DFT results

an isolated pair of neutral Mg and Os atoms, lowest electronic state found, head-on collision, by centre-of-mass energy by scalar-relativistic r2SCAN (remark: not checked against measurements) => closest-approach distance at 300 eV 0.773 Å, closest-approach distance at 1000 eV 0.546 Å, closest-approach distance at 3000 eV 0.3776 Å
an isolated pair of neutral Be and Tc atoms, lowest electronic state found, head-on collision, by centre-of-mass energy by scalar-relativistic LDA (remark: not checked against measurements) => closest-approach distance at 1 eV 1.468 Å, closest-approach distance at 3 eV 1.374 Å, closest-approach distance at 10 eV 1.187 Å, closest-approach distance at 30 eV 0.982 Å, closest-approach distance at 100 eV 0.751 Å, closest-approach distance at 300 eV 0.541 Å
neutral H atom interacting with a neutral Y atom in vacuum, lowest electronic state found, head-on collision, vs. center-of-mass energy by scalar-relativistic MP2 (remark: not checked against measurements) => closest-approach distance at 1 eV 1.273 Å, closest-approach distance at 3 eV 1.177 Å, closest-approach distance at 10 eV 0.981 Å, closest-approach distance at 30 eV 0.755 Å, closest-approach distance at 100 eV 0.518 Å, closest-approach distance at 300 eV 0.3258 Å
an isolated pair of neutral Au and Pb atoms, lowest electronic state found, head-on collision, by centre-of-mass energy by scalar-relativistic ωB97M-V (remark: not checked against measurements; lacks spin-orbit coupling, which matters here) => closest-approach distance at 1 eV 2.069 Å, closest-approach distance at 3 eV 1.980 Å, closest-approach distance at 10 eV 1.809 Å, closest-approach distance at 30 eV 1.595 Å, closest-approach distance at 100 eV 1.324 Å
an isolated pair of neutral He and Ga atoms, lowest electronic state found, head-on collision, by centre-of-mass energy by scalar-relativistic MP2 (remark: not checked against measurements) => closest-approach distance at 1000 eV 0.2272 Å, closest-approach distance at 3000 eV 0.128 Å
neutral Ca atom interacting with a neutral Fe atom in vacuum, lowest electronic state found, head-on collision, vs. center-of-mass energy by scalar-relativistic Hartree-Fock (remark: not checked against measurements) => closest-approach distance at 3000 eV 0.3332 Å
an isolated pair of neutral Zn and Ta atoms, lowest electronic state found, head-on collision, by centre-of-mass energy by scalar-relativistic LDA (remark: not checked against measurements) => closest-approach distance at 300 eV 0.867 Å, closest-approach distance at 1000 eV 0.652 Å, closest-approach distance at 3000 eV 0.4779 Å
an isolated pair of neutral Ti and Cu atoms, lowest electronic state found, head-on collision, by centre-of-mass energy by scalar-relativistic ωB97M-V (remark: not checked against measurements) => closest-approach distance at 1000 eV 0.516 Å, closest-approach distance at 3000 eV 0.3541 Å
an isolated pair of neutral Ar and Xe atoms, lowest electronic state found, head-on collision, by centre-of-mass energy by scalar-relativistic MP2 (remark: the same calculation in r2SCAN missed its lab check on noble gases' repulsion below 80 eV) => closest-approach distance at 1 eV 2.693 Å, closest-approach distance at 3 eV 2.361 Å, closest-approach distance at 10 eV 1.961 Å, closest-approach distance at 30 eV 1.566 Å, closest-approach distance at 100 eV 1.188 Å, closest-approach distance at 300 eV 0.874 Å
an isolated pair of neutral Al and Mn atoms, lowest electronic state found, head-on collision, by centre-of-mass energy by scalar-relativistic MP2 (remark: not checked against measurements; less sure, as one determinant describes the pair poorly) => closest-approach distance at 30 eV 1.154 Å, closest-approach distance at 100 eV 0.896 Å
neutral Cr atom interacting with a neutral Os atom in vacuum, lowest electronic state found, head-on collision, vs. center-of-mass energy by scalar-relativistic PBE0 (remark: not checked against measurements; lacks spin-orbit coupling, which matters here) => closest-approach distance at 1 eV 1.662 Å, closest-approach distance at 3 eV 1.569 Å, closest-approach distance at 10 eV 1.431 Å, closest-approach distance at 30 eV 1.262 Å, closest-approach distance at 100 eV 1.048 Å
neutral H atom interacting with a neutral Re atom in vacuum, lowest electronic state found, head-on collision, vs. center-of-mass energy by scalar-relativistic LDA (remark: not checked against measurements; lacks spin-orbit coupling, which matters here) => closest-approach distance at 1 eV 1.161 Å, closest-approach distance at 3 eV 1.091 Å, closest-approach distance at 10 eV 0.945 Å, closest-approach distance at 30 eV 0.759 Å, closest-approach distance at 100 eV 0.545 Å
an isolated pair of neutral Rb and Ta atoms, lowest electronic state found, head-on collision, by centre-of-mass energy by scalar-relativistic LDA (remark: not checked against measurements) => closest-approach distance at 300 eV 0.931 Å, closest-approach distance at 1000 eV 0.687 Å, closest-approach distance at 3000 eV 0.508 Å
neutral Ga atom interacting with a neutral Kr atom in vacuum, lowest electronic state found, head-on collision, vs. center-of-mass energy by scalar-relativistic ωB97M-V (remark: not checked against measurements) => closest-approach distance at 1000 eV 0.603 Å, closest-approach distance at 3000 eV 0.4188 Å
neutral Ni atom interacting with a neutral Pt atom in vacuum, lowest electronic state found, head-on collision, vs. center-of-mass energy by scalar-relativistic Hartree-Fock (remark: not checked against measurements; lacks spin-orbit coupling, which matters here) => closest-approach distance at 3 eV 1.869 Å, closest-approach distance at 10 eV 1.630 Å, closest-approach distance at 30 eV 1.376 Å, closest-approach distance at 100 eV 1.100 Å
neutral Si atom interacting with a neutral Sb atom in vacuum, lowest electronic state found, head-on collision, vs. center-of-mass energy by scalar-relativistic LDA (remark: not checked against measurements) => closest-approach distance at 1 eV 1.752 Å, closest-approach distance at 3 eV 1.687 Å, closest-approach distance at 10 eV 1.537 Å, closest-approach distance at 30 eV 1.317 Å, closest-approach distance at 100 eV 1.029 Å, closest-approach distance at 300 eV 0.793 Å
neutral F atom interacting with a neutral Kr atom in vacuum, lowest electronic state found, head-on collision, vs. center-of-mass energy by scalar-relativistic CCSD(T) (remark: not checked against measurements) => closest-approach distance at 1 eV 1.868 Å, closest-approach distance at 3 eV 1.631 Å, closest-approach distance at 10 eV 1.352 Å, closest-approach distance at 30 eV 1.102 Å, closest-approach distance at 100 eV 0.861 Å, closest-approach distance at 300 eV 0.654 Å
an isolated pair of neutral Ba and Ir atoms, lowest electronic state found, head-on collision, by centre-of-mass energy by scalar-relativistic LDA (remark: not checked against measurements; lacks spin-orbit coupling, which matters here) => closest-approach distance at 1 eV 1.778 Å, closest-approach distance at 3 eV 1.734 Å, closest-approach distance at 10 eV 1.631 Å, closest-approach distance at 30 eV 1.471 Å, closest-approach distance at 100 eV 1.242 Å
neutral Si atom interacting with a neutral Re atom in vacuum, lowest electronic state found, head-on collision, vs. center-of-mass energy by scalar-relativistic CCSD(T) (remark: not checked against measurements; lacks spin-orbit coupling, which matters here) => closest-approach distance at 1 eV 1.738 Å, closest-approach distance at 3 eV 1.668 Å, closest-approach distance at 10 eV 1.517 Å, closest-approach distance at 100 eV 1.036 Å
neutral Nb atom interacting with a neutral Lu atom in vacuum, lowest electronic state found, head-on collision, vs. center-of-mass energy by scalar-relativistic Hartree-Fock (remark: not checked against measurements) => closest-approach distance at 3 eV 2.020 Å, closest-approach distance at 10 eV 1.725 Å, closest-approach distance at 30 eV 1.455 Å, closest-approach distance at 100 eV 1.170 Å, closest-approach distance at 300 eV 0.934 Å, closest-approach distance at 1000 eV 0.696 Å
neutral Co atom interacting with a neutral Rb atom in vacuum, lowest electronic state found, head-on collision, vs. center-of-mass energy by scalar-relativistic MP2 (remark: not checked against measurements) => closest-approach distance at 100 eV 1.005 Å, closest-approach distance at 300 eV 0.799 Å, closest-approach distance at 1000 eV 0.582 Å, closest-approach distance at 3000 eV 0.4039 Å
an isolated pair of neutral Tc and Lu atoms, lowest electronic state found, head-on collision, by centre-of-mass energy by scalar-relativistic r2SCAN (remark: not checked against measurements) => closest-approach distance at 300 eV 0.926 Å, closest-approach distance at 1000 eV 0.702 Å, closest-approach distance at 3000 eV 0.520 Å
neutral Si atom interacting with a neutral Ba atom in vacuum, lowest electronic state found, head-on collision, vs. center-of-mass energy by scalar-relativistic PBE0 (remark: not checked against measurements) => closest-approach distance at 1000 eV 0.565 Å, closest-approach distance at 3000 eV 0.3793 Å
neutral Be atom interacting with a neutral Cr atom in vacuum, lowest electronic state found, head-on collision, vs. center-of-mass energy by scalar-relativistic PBE0 (remark: not checked against measurements) => closest-approach distance at 1000 eV 0.2865 Å, closest-approach distance at 3000 eV 0.1685 Å
neutral Rh atom interacting with a neutral Hf atom in vacuum, lowest electronic state found, head-on collision, vs. center-of-mass energy by scalar-relativistic ωB97M-V (remark: not checked against measurements; lacks spin-orbit coupling, which matters here) => closest-approach distance at 1 eV 1.678 Å, closest-approach distance at 3 eV 1.633 Å, closest-approach distance at 10 eV 1.524 Å, closest-approach distance at 30 eV 1.366 Å, closest-approach distance at 100 eV 1.148 Å
neutral F atom interacting with a neutral Ti atom in vacuum, lowest electronic state found, head-on collision, vs. center-of-mass energy by scalar-relativistic r2SCAN (remark: not checked against measurements) => closest-approach distance at 300 eV 0.570 Å, closest-approach distance at 1000 eV 0.3798 Å, closest-approach distance at 3000 eV 0.2338 Å
neutral He atom interacting with a neutral Te atom in vacuum, lowest electronic state found, head-on collision, vs. center-of-mass energy by scalar-relativistic Hartree-Fock (remark: not checked against measurements) => closest-approach distance at 1000 eV 0.2876 Å, closest-approach distance at 3000 eV 0.1642 Å
an isolated pair of neutral C and Lu atoms, lowest electronic state found, head-on collision, by centre-of-mass energy by scalar-relativistic ωB97M-V (remark: not checked against measurements) => closest-approach distance at 1 eV 1.477 Å, closest-approach distance at 3 eV 1.397 Å, closest-approach distance at 10 eV 1.238 Å, closest-approach distance at 30 eV 1.048 Å, closest-approach distance at 100 eV 0.831 Å, closest-approach distance at 300 eV 0.633 Å
isolated neutral Sc–Sc atom pair, lowest electronic state found, head-on collision, vs. center-of-mass energy by scalar-relativistic Hartree-Fock (remark: not checked against measurements) => closest-approach distance at 3 eV 2.075 Å, closest-approach distance at 10 eV 1.602 Å, closest-approach distance at 30 eV 1.281 Å, closest-approach distance at 100 eV 0.960 Å, closest-approach distance at 300 eV 0.715 Å, closest-approach distance at 1000 eV 0.4842 Å
an isolated pair of neutral O and Pt atoms, lowest electronic state found, head-on collision, by centre-of-mass energy by scalar-relativistic r2SCAN (remark: not checked against measurements; lacks spin-orbit coupling, which matters here) => closest-approach distance at 1 eV 1.362 Å, closest-approach distance at 3 eV 1.324 Å, closest-approach distance at 10 eV 1.231 Å, closest-approach distance at 30 eV 1.089 Å, closest-approach distance at 100 eV 0.884 Å
neutral B atom interacting with a neutral Ir atom in vacuum, lowest electronic state found, head-on collision, vs. center-of-mass energy by scalar-relativistic LDA (remark: not checked against measurements; lacks spin-orbit coupling, which matters here) => closest-approach distance at 1 eV 1.275 Å, closest-approach distance at 3 eV 1.240 Å, closest-approach distance at 10 eV 1.153 Å, closest-approach distance at 30 eV 1.015 Å, closest-approach distance at 100 eV 0.816 Å, closest-approach distance at 300 eV 0.617 Å
neutral Tc atom interacting with a neutral In atom in vacuum, lowest electronic state found, head-on collision, vs. center-of-mass energy by scalar-relativistic r2SCAN (remark: not checked against measurements; r2SCAN's free Tc atom has a configuration that isn't the lowest in CCSD(T)) => closest-approach distance at 1 eV 2.025 Å, closest-approach distance at 3 eV 1.921 Å, closest-approach distance at 10 eV 1.731 Å, closest-approach distance at 30 eV 1.493 Å, closest-approach distance at 100 eV 1.199 Å